DFT results

| crystal | system | functional | total energy with respect to the P3m1 structure [meV/atom] |
|---|---|---|---|
| 4H-carborundum | started as P63mc | GFN1-xTB (tight binding) | 4.48 |